Simulation summary

Within DFT (r2SCAN), Sr₃La (space group #194) is found to have a net magnetic moment μ of 0.3 μB/atom.